Calculated properties

compound & space group & system & method & result \\
\hline
Co2 Ga2 Ir1 Mn2 Pd1 & #115 & - & PBEsol & formation energy from the elements -0.3 eV per atom \\
C$_{10}$H$_{18}$ & #14 & at 0.5 GPa & SCC-DFTB+LJ (tight binding) & electron band mass 1.76 mₑ \\
PtPdCuGa & P4mm & - & PBEsol & bulk modulus K 196 GPa \\
Hf3 N4 Sc2 & #164 & - & r²SCAN+SOC & calculated bandgap energy 0.0 eV \\